Simulation summary

HSE06 run on monoclinic hafnium dioxide (P21/c), silver atom occupying a hafnium lattice site, charge -2, spin 1/2, about C1 symmetry, nucleus: O with 3 Hf at 2.08 to 2.20 Å and 1 Ag at 2.13 Å, 2.13 Å from the atom with the most spin finished: smallest-magnitude principal value of the ¹⁷O hyperfine tensor = -25.3 MHz, intermediate-magnitude principal value of the ¹⁷O hyperfine tensor = -25.4 MHz, largest-magnitude principal value of the ¹⁷O hyperfine tensor = -63.6 MHz, A_iso^core(¹⁷O) = 10.1 MHz
rev-vdW-DF2 run on single Pd impurity on a subsurface Ni site 3.4 Å deep in ferromagnetic Ni(100) (remark: this method missed its lab check on pure metals) finished: substitution energy of Pd for Ni relative to solid Pd and ferromagnetic bulk Ni = 0.24 eV, seg. energy (ref. like site at depth 5.2 Å, negative favors this site) = 0.00 eV
optB88-vdW//rev-vdW-DF2 run on reaction Al(dmap)Cl2* → AlCl2* + dmap* on Al/Cu-terminated η2-CuAl(001) (axes b < c < a), dmap: 1-dimethylamino-2-propoxide (remark: this method puts whole depositions too far uphill) finished: reaction energy relative to isolated adsorbed species, without coadsorbate interactions = 0.33 eV
a collision-limit estimate on ωB97M-V//PBE0-D3(BJ) run on gas-phase reaction [ZnCl(OAc)]2 → 2 ZnCl(OAc) (remark: not checked against measurements) finished: log10 of an upper bound on the high-pressure rate constant in s⁻¹ at 300 °C = 8.6
PBEsol + Boltzmann transport run on LuCu2 (Imma) (remark: the same calculation in r2SCAN missed its lab check) finished: phonon-limited electrical resistivity along a at 673 K = 29.0 uOhm cm, electron-phonon resistivity at 673 K along [010] = 44.2 uOhm cm, ρph along the c axis at 673 K = 58.6 uOhm cm, ρph,avg at 673 K (average over directions) = 40.5 uOhm cm
RPBE run on Cl_1 on W(100) (remark: not checked against measurements) finished: energy of adsorption from the free atom (negative for stable adsorption) = -4.221 eV
r2SCAN + T-matrix and Boltzmann transport run on cubic boron arsenide, chlorine atom occupying an arsenic lattice site, charge state +2, free-carrier scattering neglected, defect concentration 1 × 10²⁰ cm⁻³, T = 300 K, RTA (remark: this method missed its lab check on dopants that give free carriers; rough, as an atom is too loosely held to be harmonic) finished: ν at 50% cumulative κL = 4.9 THz, phonon mean-free-path threshold below which 50% of heat conduction occurs = 70 nm
rev-vdW-DF2 run on lattice diffusion of S in Cu (remark: the same calculation in r2SCAN missed its lab check) finished: energy difference between substitutional S and the most stable state of S there = 0.00 eV, excess energy of the S_Cu–V_Cu defect complex over the most favorable S state there = 0.75 eV
ωB97M-V/SMD//B3LYP-D4 run on aqueous cleavage of the W-O bond of WO2(OH)-OWO2OH (a cluster model of WO3) by oxalic acid, 3 additional explicit water molecules, 1 M etchant, pathway in which the metal first binds the incoming group (remark: this method missed its lab check; the metal has fewer neighbors than in many solids, so may react far more easily than its film; the metal may hold too few waters; ωB97M-V's barriers on metals are below measured ones; forms with a further bridge, which can be much lower, were left out) finished: Gibbs energy of activation at 25 °C taken as the largest increase from the reactants or any preceding minimum = 37.0 kJ mol⁻¹, base-10 logarithm of the per-bond Eyring rate in s⁻¹ at 25 °C and an etchant concentration of 1 mol L⁻¹ = 6.3
HSE06 run on alpha-aluminium oxide, fluorine–lanthanum defect pair (F_{O}–La_{Al}), lowest-energy configuration for each charge state (remark: not checked against measurements) finished: lowest eigenvalue of the elastic dipole tensor in charge state -1, with the Fermi level at the VBM (positive for lattice expansion) = 15.6 eV, intermediate principal component of the defect elastic dipole in charge state -1, Fermi energy at the valence-band maximum, positive for a defect that expands the host = 44.9 eV, maximum principal elastic dipole, charge -1, EF − E_VBM = 0 (positive for expansion) = 47.2 eV
finite-field PBEsol run on fully passivated Si(100)-2×1 with one OH on each dimer atom along one side of the row and one H on each along the other, those unreacted O-H bonds that were held in place (3 per cell) around the step O-H* + SiMe3(NMe2) → O-SiMe3* + HNMe2, slab model with a cell area of 1.2 nm² (remark: not checked against measurements; the product may have lower forms; each bond is taken as a local mode) finished: total IR absorption intensity of these bonds' stretches in the step's product state (E-field along the surface normal) = 47 km/mol
r2SCAN run on TiC (Fm-3m), Ca migration by the vacancy mechanism, on Ti's site, paired with a vacancy of Ti finished: calcium Bader net charge in the minimum-energy state = 1.29 e, μ(Ca) in the lowest-energy state = 0 μB, relaxation volume Ω_rel of the lowest-energy state = 5.9 Å^3, shortest Ca-C distance in the lowest-energy state = 2.33 Å, shortest Ca-Ti distance in the lowest-energy state = 3.01 Å
HSE06 run on Si vacancy near the interface between SiO2 and relaxed Si0.5Ge0.5(001), at a depth of 3.3 Å in the Si0.5Ge0.5 from interface 2, with 2 Ge + 2 Si as nearest neighbors (remark: one site in one model; a nearby site is lower; a lower state of another sort isn't counted; includes a wider rearrangement of the stack; this method missed its lab check) finished: effective correlation energy U_eff at charge state 0 = 0.61 eV, effective correlation energy U_eff at charge state -1 = 0.42 eV
r2SCAN run on GaN (hexagonal, P63mc) with 2.78% Zr occupancy on the Ga site (1.2×10²¹ cm⁻³), periodically repeated neutral dopants, lattice constants fixed at the undoped r2SCAN values, no SOC (remark: the same calculation in HSE06 missed its lab check) finished: computed doping-induced band gap change between the host-like band edges = 0.063 eV
RPBE ΔSCF on r2SCAN+rVV10 geometries run on pristine Mo(110), Si atom (bonded to H and Cl, and to 3 Mo of the surface) of intact adsorbed SiH3Cl, adsorbate coverage of 0.89 per nm² (remark: not checked against measurements; at best metastable, as a reacted form is lower) finished: vacuum-referenced Si 2p3/2 BE shift (adsorbate-free substrate's work function added) from the gas-phase SiH3Cl value for Si with bonds to 3 H and Cl = -2.83 eV
r2SCAN on r2SCAN+rVV10 geometries run on α-cristobalite SiO2(101) with 4.9 single silanols per nm², Zr atom (in C6H18N3Zr; bonded to 3 N, and to 2 O of the surface) of the adsorbed product of the step O-Zr(NEtMe)3* + NH3 → O-Zr(NH2)(NEtMe)2* + HNEtMe (earlier: Zr(NEtMe)4 binds at O-H and loses NEtMe as HNEtMe), coverage 0.61 per nm² (remark: the product may have lower forms) finished: initial-state Bader charge of Zr (no core hole) = 2.46 e, Zr Bader charge (core-hole state, incl. hole charge) = 2.41 e, Bader electron gain ΔN of the adsorbate in response to core ionization (overestimates the transferred charge) = 0.22
r2SCAN+rVV10 with PBEsol's Born charges and ε∞ run on perovskite BaZrO3:Mg,W (1 Mg_Zr + 1 W_Zr per 8 f.u.), lowest-energy arrangement found, stress-free, space group C2/m, pseudocubic axes with a ≤ b ≤ c, single domain at 0 K, clamped strain (remark: this method missed its lab check; its symmetry isn't settled) finished: orientationally averaged static dielectric constant = 86.9, εs along a = 108, static dielectric constant along b = 108, static permittivity εc = 44.0
r2SCAN ΔSCF run on amorphous oxide with a metal composition of In:Ga:Zn = 1:3:6, O atom (neighbours Ga at 1.84 Å (which has 4 O), Zn at 1.94 Å (4 O), Zn at 1.98 Å (3 O), Zn at 2.30 Å (4 O); 2.55 Å from the defect) at interstitial H (charge -1; as H on metal; nearest metals Zn at 1.7 Å, Zn at 1.7 Å, Ga at 2.9 Å, Zn at 3.1 Å and Ga at 3.4 Å) (remark: not checked against measurements; a learned potential made the glass; usually not the lowest form at this charge; without the cell's charged background, about 0.2 eV higher per unit of positive charge) finished: O 1s core-level binding energy shift relative to the O average in the defect-free film = -0.02 eV
r2SCAN+rVV10 run on amorphous Si2N2O with 1.7 NH2, 3.4 OH and 3.4 NH per nm², etch step (*N)(*O)2Si(OH) + H2O(g) + H2O(g) → (*N)(*O)Si(OH)2 + *OH + H2O(g) (H2O breaking the Si-O back bond, with a second H2O as the proton's relay), at the Si that starts bonded to O at 1.62, O at 1.63, O at 1.63 and N at 1.71 Å, whose 1.63 Å bond breaks, 1.18 nm² cell (remark: not checked against measurements; its edge-sharing tetrahedra may be unusually reactive; one patch of a glass that a learned potential made; one site of one small amorphous model; the surface is metastable, as it has a lower form) finished: overall reaction energy (isolated reactants to isolated products) = 0.03 eV, reaction energy ΔEr (free reactants to adsorbed products, desorption excluded) = -1.05 eV
LAK with a full core hole on r2SCAN geometries run on amorphous Ga-Zn-O with Ga:Zn = 5:1, O atom (neighbours Ga at 1.89 Å (which has 4 O), Ga at 1.91 Å (5 O), Ga at 2.05 Å (5 O); 2.55 Å from the defect) at an O vacancy (charge +2; the missing O was bonded to 3 Ga and 1 Zn; nearest metals Ga at 1.9 Å, Ga at 2.3 Å, Zn at 2.5 Å, Ga at 2.8 Å and Ga at 3.0 Å), broadened by 1 eV, energy scale aligned to the experimental peak of ZnO (remark: such values missed their lab check; a learned potential made the glass; includes a lasting rearrangement of the glass) finished: leading-edge position of the O K-edge XAS at σ_abs = 0.25 Mb = 532.53 eV, center of gravity of the O K-edge absorption from 528 to 548 eV = 538.42 eV, O K-edge XAS peak position (1st of 3 peaks) = 534.2 eV, energy position of oxygen K-edge XANES peak 2 of 3 = 536.5 eV, O K-edge XANES peak position (peak 3 of 3) = 546.9 eV
HSE06 on r2SCAN geometries run on amorphous In-Ga-O with In:Ga = 1:5, O atom (bonded to 2 In and 2 Ga; 2.94 Å from the defect) at interstitial H (charge -1; as a hydroxyl; nearest metals Ga at 2.3 Å, Ga at 2.7 Å, Ga at 2.7 Å, Ga at 2.7 Å and In at 2.8 Å) (remark: such values missed their lab check; a learned potential made the glass; metals trap two of the electrons, and in HSE06 such forms are almost never as stable as charge +1; includes a lasting rearrangement of the glass) finished: ¹⁷O QCC (C_Q) = 1.25 MHz
ωB97M-V//r2SCAN+rVV10 run on HfF4(100) with a single extra HfF4 formula unit, ligand transfer F* + Sn(acac)2 → acac* + SnF(acac), which hands acac to the added Hf atom (originally bonded to 6 F), in-plane supercell area: 1.52 nm2 (remark: not checked against measurements) finished: adsorption energy of the unreacted molecule (negative = exothermic) = -1.75 eV, overall reaction energy, separated reactants to separated products = -1.06 eV, energy of the adsorbed products relative to the separated reactants, before desorption = -2.60 eV, reaction energy of the product desorption step = 1.54 eV, reaction energy from the separated reactants to the separated products, in the surface's lowest form found = -1.27 eV
LDA run on perovskite SrTiO3 with 1 Y for Ti and 1 F for O in 4 formula units, lowest arrangement found, stress-free, space group P1, pseudocubic axes a ≤ b ≤ c (remark: the same calculation in r2SCAN+rVV10 missed its lab check; the cell is polar, so this may be a frozen ferroelectric's response; omits the quantum motion that keeps real SrTiO3 non-polar) finished: b-axis soft-mode contribution normalized to the b-axis ionic dielectric constant = 0.14, proportion of the ionic dielectric response along c arising from the soft phonon = 0.10
LDA on r2SCAN+rVV10 geometries run on ferroelectric orthorhombic (Pca2_1) Hf0.5Zr0.5O2(001) sandwiched between short-circuited Si-terminated CoSi2(001) electrodes, 8 cation planes thick, ordered alloy, fluorite-type CoSi2 strained to fit the film, abrupt single-domain model, polarization counted from cubic fluorite, with 1/2 O removed and 1/2 N added for each outermost cation at its top interface, polarized toward the top interface (remark: the same calculation in HSE06 missed its lab check; the electrode is strained by up to 5.1%) finished: n-type SBH (polarization away from the interface) = 1.26 eV, n-type Schottky barrier with polarisation pointing towards the interface = 1.70 eV, depth of the valence-band maximum below the electrode Fermi level (P away from the interface) = 2.71 eV, Schottky barrier for holes ΦBp (P toward the contact) = 2.26 eV